InGaZnO4 in the amorphous state, O atom (bonded to 2 Ga and 1 Zn; 2.48 Å from the defect) at an O vacancy (charge +2; the missing O was bonded to 2 Ga and 1 Zn; nearest metals Ga at 1.6 Å, Zn at 1.9 Å, Zn at 2.5 Å, Ga at 2.8 Å and Zn at 3.1 Å) by DFT (r2SCAN) (remark: such values missed their lab check; a learned potential made the glass; includes a lasting rearrangement of the glass) -> quadrupole coupling C_Q of ¹⁷O 4.23 MHz, field-gradient asymmetry η 0.88
Ru(C6H6)(CHD)-based thermal ALD of Ru on a Ru(0001) substrate with H2O as the counter-reactant, doses: 10 Pa for 2 s then 100 Pa for 10 s, with 5 s purges, chd: 1,3-cyclohexadiene by a mean-field microkinetic model on optB88-vdW//rev-vdW-DF2 (worse than guessing on published processes) (remark: this model missed its lab check; the model has no sink for the precursor's carbon, so any that stays limits growth; self-limited growth, with solid C favoured; growth that counts as self-limited may still rise with the dose) -> net Ru growth per cycle (300 °C) 1.6 atoms/nm²
Nb [Im-3m, no. 229], freestanding 0.48 nm thick membrane with (111) surface orientation, made, 5 ML, T = 300 K, I ∥ [10-1], atomic-sphere projection by DFT (r2SCAN) -> share of the ballistic conductance (layer 1 from the top) 22.5 %, share of the ballistic conductance (layer 2 from the top) 19.3 %, share of the ballistic conductance (layer 3 from the top) 16.5 %
clean tungsten (110) surface, reaction Mo(CO)6 → Mo(CO)5* + CO* at a full inhibitor layer of 1-hexyne (bound by BuCCH → C6H9* + ½ H2; 5.4 per nm²), A = 1.48 nm², P = 10 Pa by transition-state theory on r2SCAN+rVV10 (remark: not checked against measurements; from a constrained structure, not a true saddle; the final products' energy is unknown; with estimated vibrations) -> log10 of the net rate per site in s⁻¹, ignoring competing reactions (150 °C) -51.3, log10 of the net rate per site in s⁻¹, ignoring competing reactions (250 °C) -42.0, log10 of the net rate per site in s⁻¹, ignoring competing reactions (350 °C) -35.6
thermal ABC-type ALD of NiSi (A = NiCl2, B = SiCl4, C = H2) on Ni/Si-terminated NiSi(111), doses: 10 Pa for 2 s then 100 Pa for 10 s then 100 Pa for 10 s, with 5 s purges by a mean-field microkinetic model on optB88-vdW//rev-vdW-DF2 (worse than guessing on published processes) (remark: this model missed its lab check; growth from the precursor alone may be false; self-limited growth, off the film's composition) -> net Ni growth per cycle (200 °C) 3.1 atoms/nm², net Si growth per cycle (200 °C) 0.00 atoms/nm²
post-reactive complex for ZrCl4 + SiH2Cl2 → Zr(SiHCl2)Cl3 + HCl (silylation, gas phase), singlet spin state by PBE0-D3(BJ)//ωB97X-D3(BJ) (remark: not checked against measurements) -> enthalpy at 298 K relative to the separated reactants 148.2 kJ/mol
a free-standing (001) film of 6 cation layers cut from polar orthorhombic (Pca21) HfO2, polar axis c, with 1 H2O taken up on each face and 1 × (H⁺ taken off on the positive face and H⁺ added on the negative face) per 26 Å² cell by r2SCAN+rVV10 (remark: the same calculation in HSE06 missed its lab check; sensitive to the arrangement of H; the k-mesh can miss a band edge) -> ionisation energy (from the bulk band edge, polarization's positive face) 6.94 eV, ionisation energy (from the bulk band edge, polarization's negative face) 5.70 eV
4H-SiC [P63mc, no. 186], interstitial aluminum atom (Al_i), most stable configuration on the diffusion path by DFT (PBEsol) (remark: a rival form or path lies close; not checked against measurements) -> lowest principal value of the elastic dipole (positive if it expands the crystal) (charge +1, Fermi level at the valence band top) 17.2 eV, middle principal value of the elastic dipole (positive if it expands the crystal) (charge +1, Fermi level at the valence band top) 18.8 eV, highest principal value of the elastic dipole (positive if it expands the crystal) (charge +1, Fermi level at the valence band top) 23.2 eV
random zinc-blende Cd0.5Zn0.5Te alloy by DFT (r2SCAN) -> mean Bader charge of Zn 0.62 e, mean Bader charge of Cd 0.61 e, mean Bader charge of Te -0.61 e
hexafluoroacetylacetone (enol) adsorbed on bare Cu2O(111), coverage 0.81 per nm², intact by r2SCAN+rVV10 (remark: at best metastable, as a reacted form is lower in r2SCAN+rVV10) -> deformation energy of the surface 0.78 eV, deformation energy of the adsorbate 1.93 eV, interaction energy of the deformed adsorbate and surface -3.95 eV, nonlocal dispersion term of the adsorption energy -0.63 eV
Mo self-diffusion in bulk bcc Mo by RPBE (remark: the same calculation in r2SCAN missed its lab check) -> migration barrier of the Mo vacancy 1.19 eV, migration barrier of the Mo self-interstitial 0.04 eV
decomposition of adsorbed Ti(NH2)(HF)F3 to adsorbed Ti(NH2)F3 and adsorbed HF on N/Ti-terminated TiN(100) by RPBE//rev-vdW-DF2 (remark: freeing the products takes more than this barrier; a reactant or product has no intact minimum) -> activation barrier from the adsorbed reactant 0.04 eV
a-SiO2 (4.1 OH/nm²), reaction O-[C2H6ClSi]* + HfCl4 → O-HfCl3* + [C2H6ClSi]Cl at a full inhibitor layer of dichlorodimethylsilane (bound by SiMe2Cl2 + H* → SiC2H6Cl* + HCl; 2.8 per nm²), less one molecule per cell,, A = 1.45 nm², P = 10 Pa by transition-state theory on r2SCAN+rVV10 (remark: not checked against measurements; one patch of a glass that a learned potential made; the slab has a lower form; with estimated vibrations) -> log10 of the net rate per site in s⁻¹, ignoring competing reactions (150 °C) -16.0, log10 of the net rate per site in s⁻¹, ignoring competing reactions (250 °C) -13.1, log10 of the net rate per site in s⁻¹, ignoring competing reactions (350 °C) -11.1
wurtzite Ga0.75Sc0.25N doped with 33.3% Al on the cation sites, stress-free, Ga20Al16Sc12N48 SQS supercell, one configuration by DFT (PBEsol) (remark: not checked against measurements) -> electromechanical coupling kt² 10.8 %
α-Al2O3 [R-3c], Ru on Al's site, in its lowest form at each charge by DD-r2SCAN (remark: not checked against measurements) -> relaxation volume (charge 0) 6.5 Å³
monoclinic P21/c Hf0.5Zr0.5O2 with 9.38% cation-site Mg doping and 4.69% of O sites vacant for charge compensation, stress-free, Zr15Hf14Mg3O61 SQS supercell, one configuration by HSE06 on r2SCAN+rVV10 geometries (remark: not checked against measurements) -> energy relative to the polar Pca21 phase -61.0 meV per formula unit
amorphous carbon-doped silicon oxide (SiCOH) with a methyl/Si molar ratio of two thirds (represented by Si27C18O45H54), one HF molecule, at the saddle point for passage through one cell's bottleneck, whose centre lies 2.43 Å from the closest atom of the undistorted glass network, closest approach 2.20 Å between H and H by r2SCAN+rVV10 (remark: the glass is a bond-switching model; a lower path may be missing) -> harmonic wavenumber of the guest with the glass held still (highest mode) 4020 cm-1, harmonic wavenumber of the guest with the glass held still (2nd highest mode) 230 cm-1, harmonic wavenumber of the guest with the glass held still (3rd highest mode) 70 cm-1, harmonic wavenumber of the guest with the glass held still (4th highest mode) 60 cm-1, harmonic wavenumber of the guest with the glass held still (5th highest mode) 40 cm-1
Al in place of one Si atom in the top plane of the Si-terminated C49-TiSi2(021) surface, axes a < c < b by rev-vdW-DF2 (remark: this method missed its lab check on pure metals; the real surface would probably be partly covered by its own adatoms; metastable, as the impurity lies lower away from the site) -> substitution energy (Al taken from solid Al, Si returned to solid Si) 0.26 eV, segregation energy (from the like site 5.4 Å deep, negative if this site is favored) -0.09 eV
H3O⁺-mediated Si–N hydrolysis in the SiN_x cluster model Si(NH2)3-N(SiH3)2 in aqueous acid, 3 additional explicit water molecules, 1 M etchant, associative mechanism by PBE0-D3(BJ)/SMD//B3LYP-D4 (remark: this method missed its lab check; in ωB97M-V/SMD it lies below a neighboring minimum, so is no barrier from that side) -> Gibbs energy of the fourth transition state relative to the separated reactants (H transfer, 25 °C) -26.5 kJ/mol
wurtzite AlN, germanium incorporated on the nitrogen sublattice (Ge_N), charge +2, spin 3/2, about C3v symmetry, nucleus: N with 4 Al at 1.84 to 1.90 Å, 3.37 Å from the atom with the most spin, mean of 3 alike by r2SCAN on HSE06 geometries -> quadrupole coupling eQVzz/h of ¹⁴N 0.21 MHz, net spin on the atom (in its Voronoi cell) 0.050 electrons
otherwise H-passivated Si(001)-2×1 surface, reaction SiH3CH3(g) → SiH3* + CH3* (dissociative adsorption) at the two atoms of one dimer (bare Si and bare Si), 2.36 nm² supercell by transition-state theory on HSE06-D3(BJ)//r2SCAN+rVV10 with a CCSD(T) cluster correction (remark: r2SCAN+rVV10 missed its lab check on barriers) -> log10 of the rate constant of crossing the barrier in s⁻¹ (from the adsorbed state, 800 °C) 5.9, log10 of the rate constant of crossing the barrier in s⁻¹ (from the adsorbed state, 1000 °C) 6.9
beta-Si3N4 [P63/m, no. 176], nitrogen self-interstitial (N_i), charge +2, spin 1/2, about Cs symmetry, nucleus: Si with 4 N at 1.67 to 1.94 Å, 2.68 Å from the atom with the most spin by PBEsol on HSE06 geometries (remark: the isotropic part lacks core polarization) -> isotropic ²⁹Si hyperfine coupling a -46.7 MHz, axial ²⁹Si hyperfine coupling b (A∥ = a + 2b) -6.91 MHz
the aqueous cleavage of the Si-H bond of Si(GeH3)(SiH3)(OH)-H (a cluster model of SiGe) by water, 3 further explicit waters, in pure water, direct path with no adduct by ωB97M-V/SMD//B3LYP-D4 (remark: this method missed its lab check) -> Gibbs energy of the reactant complex relative to the separated reactants (25 °C) 14.1 kJ/mol, Gibbs energy of the transition state relative to the separated reactants (Si-O forms, Si-H breaks and 3 H transfers, 25 °C) 108.3 kJ/mol, Gibbs energy of the product complex relative to the separated reactants (25 °C) -62.8 kJ/mol
gaseous GeH2(iBu), name: dihydrido(isobutyl)germanium by PBE0-D3(BJ)//ωB97X-D3(BJ) (remark: not checked against measurements) -> vertical ionization energy 7.83 eV, adiabatic ionization energy 6.86 eV, vertical electron affinity 0.74 eV, adiabatic electron affinity 1.42 eV, anion vertical detachment energy 1.94 eV
the gas-phase reaction BiH2(SH) → BiH2 + SH by ωB97M(2)//PBE0-D3(BJ) (remark: not checked against measurements) -> bond dissociation enthalpy at 298 K 225.6 kJ/mol
an isolated pair of neutral Mg and Co atoms, lowest electronic state found, relative to the separate atoms by scalar-relativistic ωB97M-V (remark: not checked against measurements) -> interaction energy (1.6 Å apart) 5.080 eV, interaction energy (1.8 Å apart) 2.328 eV, interaction energy (2 Å apart) 0.899 eV, interaction energy (2.2 Å apart) 0.213 eV
solid In(py)Br3, molecular crystal, space group Pbca, 8 formula units per primitive cell by rev-vdW-DF2 (remark: the crystal's structure is less sure, from a coarse mesh) -> density 2.814 g/cm³, shortest lattice constant 11.314 Å, middle lattice constant 13.261 Å, longest lattice constant 13.644 Å, lowest optical phonon wavenumber at Γ 14 cm-1
(001) facet of CuCl2, reaction Cu* + 2 Cl* + Hhfac(g) → Cu vacancy + CuCl(hfac)(g) + HCl(g) at a top Cu atom (originally bonded to 4 Cl), 1.67 nm² supercell by RPBE//r2SCAN+rVV10 (remark: r2SCAN+rVV10 missed its lab check on which materials etch; a lower magnetic state may exist; its electronic state is in doubt) -> overall reaction energy per atom removed 1.21 eV
unsupported 2-cation-layer ZrO2 (100) slab cleaved from the centrosymmetric orthorhombic Pbcn phase, bare slab, Miller indices for a 5.0 × 5.6 × 5.2 Å cell by r2SCAN+rVV10 (remark: not checked against measurements; the Pbcn crystal isn't quite a minimum; the film left that phase as it relaxed, and what it became depends on the search) -> effective coordination number in cation layer 1 (counted from the surface, mean of both faces) 4.9
HfZrO4 [P21], Ge on Zr's site, an ordered alloy by hybrid DFT (HSE06) (remark: the carriers may be the host's own; a charge may not be stable) -> highest stable charge 2 e
e + N2H2 → H + N2H+ + 2e (dissociative ionization, gas phase), parent molecule: diazene by r2SCAN-D4//ωB97X-D3(BJ) -> thermochemical threshold energy at 0 K 10.96 eV
Zn in place of one Si atom in the top plane of the Si-terminated hexagonal MoSi2(10-11) surface by rev-vdW-DF2 -> height of Zn above the clean surface's top atoms 0.22 Å, displacement of Zn from the lattice site 0.25 Å, distance from Zn to the nearest Si 2.61 Å, distance from Zn to the nearest Mo 2.78 Å, Bader charge of Zn 0.13 e, largest displacement of a host atom 0.16 Å